DFT results

| compound | space group | method | remark | result |
|---|---|---|---|---|
| InGa3N3As | Cm | PET-OMAD-S (machine-learned potential) | - | bulk modulus 124 GPa |
| Ga3AsSb2 | P-3m1 | HSE06 | doubtful: it includes the strain energy of another functional's geometry | formation energy per atom 0.02 eV atom⁻¹ |